Simulation summary

At the rev-vdW-DF2 level, HI(ads) on Ru(0001) with an initial acetylacetonate coverage of 2.5 per nm² (1.59 nm² cell, acac: acetylacetonate) (remark: this method missed its lab check on clean surfaces; an adsorbed state may be short-lived; only a state on top of the layer, and a chemisorbed one may have been missed) shows an adsorption energy (negative if bound) of -0.50 eV.
At the r2SCAN+rVV10//rev-vdW-DF2 level, Rh(MeCp)(chd) adsorbed on Rh(111) precovered with 5.7 NH per nm² (1.57 nm² cell, chd: 1,3-cyclohexadiene) (remark: the same calculation in rev-vdW-DF2 missed its lab check on clean surfaces; the slab's lower magnetic state isn't used) shows an adsorption energy (negative if bound) of -1.05 eV.